Formula  Space group  Functional  Result
Li2PdC3  P-3m1, No. 164  r²SCAN  calculated band gap 0.00 eV
PbNbSe2  P-6m2  PBEsol with the coupling to phonons  electronic heat capacity coefficient γel 7.78 mJ/(mol K²)
AcNi  P63/mmc, No. 194  PBEsol with the coupling to phonons  electronic heat capacity coefficient γel 8.07 mJ/(mol K²)
K2Pd3IrTe4  P-4m2  r²SCAN  net magnetization 0.00 μ_B/atom